MgAlPO in Cmc21 was studied in r²SCAN+rVV10, where its formation enthalpy equals -1.79 eV per atom.
Within r2SCAN meta-GGA, Tm$_{8}$Te in P$\bar{6}$2m is found to have a modulus of rigidity of 35.1 GPa and an E of 85 GPa.
Within r²SCAN+rVV10, V$_{4}$PoTe$_{3}$ in Pmm2 is found to have a largest atomic magnetic moment of 2.53 μ_B, a μ$_{0M}$ of 0.00 T and a magnetic energy difference ΔE = E$_{other}$ − E$_{FM}$ (lowest-energy other order) of -154 meV per magnetic atom.
ScPdTe$_{3}$ in P4mm was studied in r²SCAN+rVV10, where its V/N equals 24.8 Å³/atom.